First-principles data

crystal	system	theory	remark	result
H interstitial near the amorphous Al$_{2}$O$_{3}$/monolayer WSe$_{2}$ interface	0.4 Å into monolayer WSe$_{2}$ from interface 2, bonded to 1 O in charge state +1 and to 1 Al in charge state -1	r²SCAN+rVV10	one site in one model; one charge is only metastable; includes a wider rearrangement of the stack; not converged with the cell's size; its depth differs with its charge; the same calculation in HSE06 missed its lab check	(+1/0) charge transition level above the VBM of monolayer WSe$_{2}$ 2.20 eV
interstitial O near the interface of amorphous HfO2 on monolayer WSe2	0.1 Å into the monolayer WSe2 from interface 1, bonded to 1 Hf + 1 Se at charge 0, bonded to 3 Hf at charge -2	r²SCAN+rVV10	one site in one model; one charge is only metastable; includes a wider rearrangement of the stack; the defect moves or rebonds away from this site; not converged with the cell's size; its depth differs with its charge; the same calculation in HSE06 missed its lab check	(0/-2) charge transition level above the VBM of monolayer WSe$_{2}$ -0.67 eV; (-1/-2) charge transition level above the VBM of monolayer WSe$_{2}$ -1.73 eV